Calculated properties

Be3Mn4Si3O12Se (P-43n, no. 218) | HISS (remark: not the ground state) | magnetic moment per atom: 0.87 μ_B/atom
Pr2BiO2 (I4/mmm, no. 139), (101) face, slab thickness = 11.3 Å | DFT-PBEsol (remark: doubtful) | magnetic moment per atom: 0.80 μ_B/atom
LuFe2Si2 (I4/mmm, no. 139), (100) face, slab thickness = 7.7 Å | hybrid DFT (HSE06) | magnetic moment per atom: 0.99 μ_B/atom
Mg2MnGaN4 (Pmn2_1, no. 31), (010) face, slab thickness = 11.4 Å | hybrid DFT (HSE06) | magnetic moment per atom: 0.25 μ_B/atom